According to PBE, Mg substituting for In in AgZn2InSe4 (space group P1) (1 in 4) has a lattice constant a of 4.118 Å, a lattice constant b of 7.270 Å, a lattice constant c of 7.312 Å, a mean distance from the doped site to its 4 nearest neighbours of 2.574 Å and a change in volume per atom of -1.149 %.
At the PBE level, As_Se in orthorhombic S3SeSn2 (space group Ima2, orthorhombic) (1 out of 4) shows a lattice constant a of 7.502 Å, a lattice constant b of 10.76 Å, a lattice constant c of 7.466 Å, a mean distance from the doped site to its 3 nearest neighbours of 2.758 Å and a change in volume per atom of -0.534 %.
At the PBEsol level, K2SbNbO6 (space group Amm2) shows a lattice constant a of 7.930 Å, a lattice constant b of 5.649 Å and a lattice constant c of 5.654 Å.
At the PBE level, rhombohedral C2GeSi (space group R3m, rhombohedral) shows a lattice constant a of 3.173 Å and a lattice constant c of 16.26 Å.
According to PBEsol, Ag substituting for Pd in Pd2Al3 (space group C2/m) (under -1.5% of biaxial strain in the (11-20) plane, 1 in 12) has a lattice constant a of 7.166 Å, a lattice constant b of 4.264 Å, a lattice constant c of 5.086 Å, a mean distance from the doped site to its 11 nearest neighbours of 2.706 Å and a change in volume per atom of 0.447 %.
According to PBE, indium antimonide has a lattice constant a of 6.637 Å, a density of 5.374 g/cm³, a mean distance to the nearest neighbour of 2.874 Å and a mean distance from In to its 4 nearest neighbours of 2.874 Å. When it is measured, a = 6.479 Å (sphalerite, 298 K) and the density is 5780 kg/m³ (zincblende, 298 K).
At the r²SCAN level, Nb substituting for Mo in WMo2C3 (space group P-6m2) (25% Nb) shows a lattice constant a of 2.935 Å, a lattice constant c of 8.518 Å, a mean distance from the doped site to its 6 nearest neighbours of 2.268 Å and a change in volume per atom of 1.740 %.
According to PBEsol, a (110)-oriented film of Au3CuIn2 (thickness ≈ 8 Å) has a lattice constant a of 4.979 Å, a lattice constant b of 8.572 Å, a mean distance to the nearest neighbour of 2.764 Å and a height between the outermost atoms of 5.350 Å.
According to r²SCAN, Cd_In (next to 1 As, 2 P and 1 Sb) in monoclinic AsIn6P4Sb (space group P2, monoclinic) (1 out of 12) has a lattice constant a of 5.999 Å, a lattice constant b of 6.004 Å, a lattice constant c of 9.648 Å, a mean distance from the doped site to its 4 nearest neighbours of 2.641 Å and a change in volume per atom of -0.315 %.
At the PBE+D3(BJ) level, trigonal S4Se2W3 (space group P3m1, trigonal) shows a lattice constant a of 3.199 Å and a lattice constant c of 18.47 Å.
At the PBEsol level, N substituting for O (4-fold site) in CdSnO3 (space group R32) (16.7% N) shows a lattice constant a of 5.574 Å, a lattice constant c of 14.60 Å, a mean distance from the doped site to its 4 nearest neighbours of 2.172 Å and a change in volume per atom of 1.111 %.
At the PBEsol level, GeSiN2O (space group Cm) shows a lattice constant a of 10.20 Å, a lattice constant b of 2.983 Å, a lattice constant c of 4.781 Å, a density of 3.722 g/cm³, a mean distance to the nearest neighbour of 1.704 Å and a β of the conventional cell of 117.4 °.
According to PBE, Mg_Bi in a sheet of BiSbSeTe2 (1 out of 4) has a lattice constant a of 4.239 Å, a lattice constant b of 7.399 Å, a height between the outermost atoms of 7.217 Å, a mean distance from the doped site to its 6 nearest neighbours of 2.908 Å and a change in area per atom of -1.423 %.
According to r²SCAN, Se substituting for As (site 2 of 7) in In6Ga2PAs7 (space group Pm) (1 in 14) has a lattice constant a of 5.975 Å, a lattice constant b of 4.233 Å, a lattice constant c of 17.06 Å, a mean distance from the doped site to its 4 nearest neighbours of 2.740 Å and a change in volume per atom of 1.281 %.
At the PBE level, rhombohedral Al3Ga2Sb5 (space group R3m, rhombohedral) shows a lattice constant a of 4.405 Å, a lattice constant c of 53.84 Å, a density of 4.566 g/cm³, a mean distance to the nearest neighbour of 2.694 Å and a shortest distance between two atoms of 2.686 Å.
According to rev-vdW-DF2, trigonal MoSSe3W (space group P3m1, trigonal) has a lattice constant a of 3.268 Å and a lattice constant c of 25.78 Å.
According to PBEsol, orthorhombic CuFe2O6Sr3 (space group Pmmm, orthorhombic) has a lattice constant a of 3.429 Å, a lattice constant b of 3.794 Å and a lattice constant c of 12.15 Å.
According to PBE, monoclinic GeSi (space group Pm, monoclinic) has a lattice constant a of 6.867 Å, a lattice constant b of 3.973 Å and a lattice constant c of 6.867 Å.
According to rVV10, As_S (next to 3 Hf) in trigonal HfS2Se2Ti (space group P3m1, trigonal) (1 out of 8) has a lattice constant a of 3.633 Å, a lattice constant c of 11.84 Å, a mean distance from the doped site to its 3 nearest neighbours of 2.676 Å and a change in volume per atom of -0.849 %.
According to PBEsol, rhombohedral Cd5S3Se2 (space group R3m, rhombohedral) has a lattice constant a of 4.195 Å, a lattice constant c of 51.47 Å, a density of 5.184 g/cm³, a mean distance to the nearest neighbour of 2.547 Å and a shortest distance between two atoms of 2.522 Å.
According to r2SCAN+D3(BJ), monoclinic S6Sn2Ti (space group C2/m, monoclinic) has a lattice constant a of 13.38 Å, a lattice constant b of 3.577 Å, a lattice constant c of 8.496 Å, a density of 4.032 g/cm³, a mean distance to the nearest neighbour of 2.497 Å and a β of the conventional cell of 104.6 °.
At the PBE level, C_Ge (next to 4 Ge) in cubic Ge7Si (space group P-43m, cubic) (1 out of 56) shows a lattice constant a of 5.682 Å, a mean distance from the doped site to its 4 nearest neighbours of 2.120 Å and a change in volume per atom of -2.031 %.
At the r²SCAN level, monoclinic Al2Ga3N6Sc (space group Cm, monoclinic) shows a lattice constant a of 11.70 Å, a lattice constant b of 3.212 Å and a lattice constant c of 7.620 Å.
At the PBE level, tetragonal As3Ca2Rb5 (space group I4/mmm, tetragonal) shows a lattice constant a of 5.411 Å, a lattice constant c of 25.56 Å, a density of 3.250 g/cm³, a mean distance to the nearest neighbour of 3.416 Å and a mean distance from Rb to its 11 nearest neighbours of 3.755 Å.